compound  symmetry  functional  remark  single-crystal elastic constant C11 [GPa]  single-crystal elastic constant C12 [GPa]  single-crystal elastic constant C13 [GPa]  single-crystal elastic constant C33 [GPa]  single-crystal elastic constant C44 [GPa]
AlN2Ru  P-4m2  MACE-MPA-0 (machine-learned potential)  doubtful: it relaxed to a cell whose proportions differ from the given one's by over 8%  148.4  71.72  105.3  164.7  -1.74